DFT results

We ran TM on Ir<sub>5</sub>Ni<sub>3</sub> (space group I-4m2, No. 119) (-2.4% biaxial strain in the (001) plane, other dimensions held) and found that its D(E) averaged from about 0.2 eV below to about 0.2 eV above E<sub>F</sub> is 1.461 states/eV per atom.
We ran PBEsol on Ag2CuSbSe4 (space group Fmm2) and found that its calculated E<sub>gap</sub> is 0.0 eV.
We ran PET-OMat-S (machine-learned potential) on Tl<sub>2</sub>GeBr<sub>3</sub>Cl<sub>2</sub>I (space group Cm, No. 8) and found that its formation energy per atom is -0.9 eV atom⁻¹.
When Cu5Sn (space group C2/m) is calculated with r²SCAN, the mean bond length between the Cu site and its 12 nearest neighbours is 2.650 Å.